First-principles data

Compound & Case & Functional & Remark & Result \\
\hline
gaseous AlH2(NCO) & name: dihydrido(isocyanato)aluminium & G0W0@ωB97X-D3(BJ)//ωB97X-D3(BJ) & not checked against measurements & EB of occupied level 8 (numbered from the HOMO, degenerate levels grouped) 28.8 eV; EB of occupied level 9 (numbered from the HOMO, degenerate levels grouped) 33.8 eV \\
gaseous InCl3(CO) & name: carbonyltrichloroindium & G0W0@ωB97X-D3(BJ)//ωB97X-D3(BJ) & not checked against measurements & EB of occupied level 8 (numbered from the HOMO, degenerate levels grouped) 21.3 eV; EB of occupied level 9 (numbered from the HOMO, degenerate levels grouped) 24.2 eV; EB of occupied level 10 (numbered from the HOMO, degenerate levels grouped) 24.9 eV; EB of occupied level 11 (numbered from the HOMO, degenerate levels grouped) 26.2 eV; EB of occupied level 12 (numbered from the HOMO, degenerate levels grouped) 26.5 eV; EB of occupied level 13 (numbered from the HOMO, degenerate levels grouped) 37.6 eV \\
gaseous ZnMe(OSiH3) & name: methyl(siloxo)zinc & G0W0@ωB97X-D3(BJ)//ωB97X-D3(BJ) & not checked against measurements & EB of occupied level 8 (numbered from the HOMO, degenerate levels grouped) 18.3 eV; EB of occupied level 9 (numbered from the HOMO, degenerate levels grouped) 22.4 eV; EB of occupied level 10 (numbered from the HOMO, degenerate levels grouped) 29.2 eV \\
gaseous SnMe3(tBu) & name: (tert-butyl)trimethyltin & G0W0@ωB97X-D3(BJ)//ωB97X-D3(BJ) & not checked against measurements & EB of occupied level 8 (numbered from the HOMO, degenerate levels grouped) 14.3 eV; EB of occupied level 9 (numbered from the HOMO, degenerate levels grouped) 15.0 eV; EB of occupied level 10 (numbered from the HOMO, degenerate levels grouped) 15.9 eV; EB of occupied level 11 (numbered from the HOMO, degenerate levels grouped) 18.0 eV; EB of occupied level 12 (numbered from the HOMO, degenerate levels grouped) 21.7 eV; EB of occupied level 13 (numbered from the HOMO, degenerate levels grouped) 22.2 eV \\
gaseous AsH2(CF3) & name: (trifluoromethyl)arsine & G0W0@ωB97X-D3(BJ)//ωB97X-D3(BJ) & not checked against measurements & EB of occupied level 8 (numbered from the HOMO, degenerate levels grouped) 20.1 eV; EB of occupied level 9 (numbered from the HOMO, degenerate levels grouped) 21.7 eV; EB of occupied level 10 (numbered from the HOMO, degenerate levels grouped) 23.6 eV; EB of occupied level 11 (numbered from the HOMO, degenerate levels grouped) 38.2 eV; EB of occupied level 12 (numbered from the HOMO, degenerate levels grouped) 40.7 eV \\
gaseous SnEt2 & name: diethyltin & G0W0@ωB97X-D3(BJ)//ωB97X-D3(BJ) & not checked against measurements & EB of occupied level 8 (numbered from the HOMO, degenerate levels grouped) 14.4 eV; EB of occupied level 9 (numbered from the HOMO, degenerate levels grouped) 15.0 eV; EB of occupied level 10 (numbered from the HOMO, degenerate levels grouped) 15.0 eV; EB of occupied level 11 (numbered from the HOMO, degenerate levels grouped) 19.6 eV; EB of occupied level 12 (numbered from the HOMO, degenerate levels grouped) 20.2 eV; EB of occupied level 13 (numbered from the HOMO, degenerate levels grouped) 23.7 eV \\